Compound & System & Functional & Remark & ²H quadrupole coupling constant C_Q [MHz] & Asymmetry η$_Q$ of the quadrupole coupling tensor \\
\hline
amorphous oxide of Ga and Zn in the atomic ratio 1:1 & H atom (neighbours Ga at 1.66 Å (which has 3 O), Zn at 1.71 Å (2 O); nearest O at 2.83 and 2.92 Å) at an O vacancy holding one H (charge +1; as H on metal; the missing O was bonded to 2 Ga and 1 Zn; nearest metals Ga at 1.8 Å, Zn at 2.0 Å, Ga at 2.8 Å, Ga at 3.5 Å and Ga at 3.6 Å) & r²SCAN & such values missed their lab check, which had only other elements; a learned potential made the glass & 0.083 & 0.17 \\